Calculated properties

Cd5Se2Te3 (R3m, no. 160) was studied in r²SCAN+D3(BJ), where its calculated electronic band gap equals 0.65 eV. When CdSe0.4Te0.6 (alloy) is measured, the band gap is 1.32 eV (minimum of gap versus composition).

Within GW (G₀W₀@r²SCAN), AsNO (Cc) is found to have a calculated electronic band gap of 4.86 eV.

HfMgPd2 (Fm-3m, no. 225) (+2% biaxial strain in the (111) plane) was studied in PBEsol+DMFT, where its calculated electronic band gap equals 0.00 eV.

BrTeTl3 (C2/m, no. 12) (+3% biaxial strain in the (100) plane, other dimensions held) was studied in GW (G₀W₀@HSE06), where its calculated electronic band gap equals 1.19 eV.

BiFTe (P3m1, no. 156) (+0.8% uniaxial strain along [11-20]) was studied in HSE06+D3, where its calculated electronic band gap equals 1.67 eV.

Within WC, Ca3MoO6 (C2/m) is found to have a calculated electronic band gap of 2.41 eV.

Ag3BiS4 (I-42m) was studied in WC, where its calculated electronic band gap equals 0.00 eV.

AgAl2CuO4 (P-6m2, no. 187) (-0.5% biaxial strain in the (0001) plane) was studied in r²SCAN0, where its calculated electronic band gap equals 3.34 eV.

PdPtTi (P63/mmc, no. 194) was studied in HSE06, where its calculated electronic band gap equals 0.00 eV.

Within r²SCAN+rVV10, Ir10MoTa (C2/m, no. 12) is found to have a calculated electronic band gap of 0.00 eV.

Ga2Al3P3As2 (Imm2) (at 2 GPa) was studied in HSE06, where its calculated electronic band gap equals 2.09 eV.

Within HSE12, NbCuNi6 (Cmmm) (-3% biaxial strain in the (001) plane) is found to have a calculated electronic band gap of 0.00 eV.